First-principles data

| formula | case | method | remark | Mo 3d5/2 binding energy (referenced to the Fermi level, calibrated to one measured line) [eV] | molybdenum 3d5/2 core-electron binding energy shift (ΔCEBE) from the same level in the substrate [eV] |
|---|---|---|---|---|---|
| bare Mo(110) | surface Mo atom (bonded to 10 Mo, and to Cl of the adsorbate; level with the adsorbate-free surface's top heavy atom; one of 8 alike) beside the adsorbed product of the step WCl4* → WCl3* + Cl* (earlier: WCl5 dissociates at its bond to Cl), coverage 0.89 per nm² | PBEsol ΔSCF on r2SCAN+rVV10 geometries | its lab check passed, but had no case like this; the product may have lower forms | 227.71 | -0.18 |